DFT results

Compound & Space group & System & Functional & Remark & Result \\
\hline
NdPtAl3 & I4mm & - & r²SCAN & - & E_f -0.92 eV atom⁻¹ \\
PrPdSb & P63/mmc & - & PBEsol & - & shear elastic modulus 37 GPa; E 98 GPa \\
Zr2V3Si4(102) surface & P21/c & - & r²SCAN & - & surface energy 2.37 J m-2 \\
Ti4SnN2 & Cmcm & (130) surface & the study of adsorption in HSE06+D4 (starting from r2SCAN's structures) & - & adsorption energy of chlorine from HSE06 with the D4 dispersion correction -2.78 eV \\
In31TcTe16Se32 & Cm & (20-1) surface & r2SCAN+rVV10 & - & surface energy 0.48 J m-2 \\
Ba3O2 & I41md & - & r2SCAN+rVV10 & with most of the surface rearranged & degree of elongation of the equilibrium particle shape 1.21; flatness of the Wulff construction 1; dominant facet family's share of the equilibrium crystal shape (ECS) area 36 %; ⟨γ⟩_Wulff 0.37 J m-2; energy of formation for a particle 5 nanometres in size -2.075 eV atom⁻¹; sphericity (Wulff construction) 0.96 \\
Sr2BiVO6 & Cmc21 & - & r²SCAN & - & K_0 58 GPa \\
Bi2SnTe4 & R-3m & - & HSE06 & - & calculated minimum direct energy gap 0.96 eV \\
K3InAs2(010) surface & Ibam & - & r2SCAN+rVV10 & - & ionization potential 2.46 eV \\
Hf2AlSi2 & P4/mbm & - & r2SCAN+rVV10 & - & E_f -0.59 eV atom⁻¹ \\
TiSnO4 & Pmn21 & - & r²SCAN & - & D_calc 5.68 g/cm³; signed distance to the hull of all other phases (positive above) 29 meV/atom; cohesive energy 5.79 eV atom⁻¹ \\
hexagonal HfRuP(10-11) surface & - & - & r²SCAN & - & surface energy 2.06 J m-2 \\
Dy2MgTiO6 & P21/c & - & r²SCAN & - & E_f -3.62 eV atom⁻¹ \\
Sc6Mg5Sn & Cmmm & - & r²SCAN & - & E_f -0.18 eV atom⁻¹ \\
Zr12CuC8 & R-3m & - & r²SCAN & the magnetic order is undecided & maximum on-site magnetic moment 0.08 μ_B; μ_0M 0.08 T; absolute DOS spin polarization at E_F 18 % \\
InAl2N3 & P63mc & - & G0W0 with spin-orbit coupling & - & calculated band gap 2.78 eV \\